First-principles data

According to RPBE, a dangling bond on an O atom bonded to two Hf, near the interface between amorphous HfO2 and 1L WSe2 (1.2 Å into the amorphous HfO2 from interface 2, total charge 0, reaction: O-H → bare O + H on a nearby anion) (remark: one path at one site in one model; not checked against measurements) has an activation energy of the forward reaction of 0.42 eV, an E_TS − E_FS of 0.18 eV and a total-energy change from initial to final state of 0.23 eV.
At the PBEsol level, a V_O in an a-HfO2 stack with W(110) electrodes on both sides and 6.2 excess O/nm² (mixed Hf/W site (1 Hf, 2 W), 1.5 Å from the electrode's outermost plane at interface 1, 8.8×10¹³ cm⁻²) (remark: one site in one model; only its sign was checked against measurements) shows an electron barrier shift (positive for an increase in effective work function) of -0.01 eV.
According to detailed balance with unit sticking on rev-vdW-DF2, SiO adsorbed on CoSi(100) exposing both Co and Si atoms (remark: this method missed its lab check on binding energies) has a log10(k_d/s⁻¹) for desorption at 200 °C of -9.8, a log10(k_d/s⁻¹) for desorption at 300 °C of -5.3 and a log10(k_d/s⁻¹) for desorption at 400 °C of -2.1.
According to r2SCAN on r2SCAN+rVV10 geometries, a C atom (bonded to H, C and S, and to Ni of the surface) of intact adsorbed thiophene on bare NiSi(010), in the setting Pnma, whose b is the shortest axis (coverage 0.89 per nm²) (remark: the thin slab distorts; the surface is metastable, as it has a lower form) has a Bader charge on C in the ground state of -0.31 e, an atoms-in-molecules (AIM) charge on C with the core vacancy present and its charge counted of -1.20 e and a Bader electron gain ΔN of the adsorbate in response to core ionization (overestimates the transferred charge) of 0.81.
According to rev-vdW-DF2, Ir on Pt's site beside a vacancy of S in free-standing monolayer 1T-PtS2 (remark: such values missed their lab check) has a (2-/1-) defect level above the top of the valence band of 2.70 eV, a (2-/1-) defect level below the bottom of the conduction band of -0.94 eV and a charge-state transition energy E(-1/-2) on the absolute vacuum scale of -3.86 eV.
At the HSE06 level, Ca and Sn co-doped wurtzite AlN (4.17% and 4.17% of cation sites, respectively) (σ = 0, monodomain, single SQS configuration, Al44Ca2Sn2N48) (remark: not checked against measurements) shows an elastic constant C11 of 372 GPa, an elastic constant C12 of 136 GPa, an elastic constant C13 of 111 GPa, an elastic constant C33 of 345 GPa and an elastic constant C44 of 111 GPa.
At the PBEsol level, monoclinic P21/c Hf0.5Zr0.5O2 doped with 6.25% Sn on the cation sites (ε_xx = ε_yy = -2% referred to the polar phase's (001) plane, this phase's own lowest-energy orientation, one SQS realization, Hf15Zr15Sn2O64) (remark: not checked against measurements) shows a smallest of the three pseudocubic lattice parameters of 4.932 Å, an intermediate edge length of the pseudocubic cell of 5.143 Å and a long-axis lattice parameter of the pseudocubic cell of 5.361 Å.
At the rev-vdW-DF2 level, the Mo(HCl)(NH)Cl3 adsorbate on the mixed molybdenum/nitrogen termination of beta-Mo2N(001) (remark: this method missed its lab check) shows a formation energy relative to Mo(s), HCl(g), NH3(g) and H2(g) of -5.88 eV.
According to r2SCAN + one-dimensional multiphonon theory with HSE06 coupling, the point defect P_O in baddeleyite-type hafnia (4-fold Hf-coordinated O site, mean distance 2.20 Å, total magnetic moment 0 μB for q = +3 and 1 μB for q = +2, metastable configuration for q = +2) (remark: it has rearranged away from the named sites; one charge is never the lowest (negative U); from an extrapolated curve; near or past the s-wave limit, so it only shows fast capture; such values missed their lab check badly, and real capture can be far faster) has an electron trapping cross-section at 300 K, direct multiphonon mechanism, trap charge +3 before capture of 3.9e-13 cm².
At the r2SCAN level, F_i–H_i in zinc-blende Si0.5Ge0.5 (F-43m, No. 216) (an ordered alloy, charge 0, C3v symmetry, local vibrational mode: the highest of 5, mainly a stretch of Ge-H) (remark: rough, as the stretch pulls hard on its neighbours) shows a H→D isotope shift of the defect's harmonic vibrational frequency of -576.3 cm⁻¹ and a harmonic H/D frequency ratio with the defect's H replaced by D of 1.409.
At the B2GP-PLYP-D3(BJ)//ωB97X-D3(BJ) level, gaseous GeH2(OMe) (name: dihydrido(methoxo)germanium) (remark: not checked against measurements) shows a vertical ionization energy of 8.22 eV, an IE_ad of 7.20 eV, a vertical electron affinity of 0.96 eV, an EA (adiabatic) of 1.75 eV and a vertical detachment energy of the anion of 2.48 eV.
According to r2SCAN+rVV10, a surface Ru atom (bonded to 9 Ru, and to N of the adsorbate; 1.2 Å below the adsorbate-free surface's top heavy atom) beside reacted N2O (split into N2 (on Ru) and O (on Ru)) on Ru(0001) with a quarter monolayer of atomic oxygen adsorbed at hcp hollows in a (2×2) arrangement (areal coverage of 0.99 per square nanometer) (remark: other products may be lower) has a shortest Ru–Ru bond of 2.61 Å, a longest Ru–Ru bond of 2.73 Å and a substrate–adsorbate bond distance d(Ru–N) of 1.99 Å.
At the PBEsol level, the [001] step on the (110) surface of tungsten (W) (Im-3m, No. 229) (one atomic layer in height, derived from (310) without reconstruction, steps separated by terraces of width 4.5 Å) (remark: such dipoles came out smaller than the few measured ones) shows a step dipole per period along the edge (positive values lower the work function) of 0.302 D.
At the r2SCAN level, C at the Σ5 (310)[001] symmetric tilt grain boundary in fcc Ir (one solute atom per 0.94 nm²) (remark: only its sign was checked against measurements) shows a Rice-Wang embrittlement energy per solute atom, signed negative for embrittlers and positive for cohesion enhancers, solute at its lowest-energy site on either fracture surface of -0.98 eV and a change in work of separation per unit area (solute at its most stable site on either fracture surface) of -0.17 J m⁻².
At the PBEsol level, vacancy-assisted diffusion of substitutional Zn on Nb sites in niobium (Nb) (path: the lowest for long-range travel) (remark: an unconfirmed saddle) shows a migration energy ΔE_m of 0.64 eV.
At the RPBE level, P at the Σ9 (221)[1-10] symmetric tilt grain boundary in bcc Mo (one solute atom per 0.89 nm²) (remark: only its sign in r2SCAN was checked against measurements) shows a Rice-Wang embrittlement energy per solute atom, signed negative for embrittlers and positive for cohesion enhancers, solute at its lowest-energy site on either fracture surface of -0.55 eV.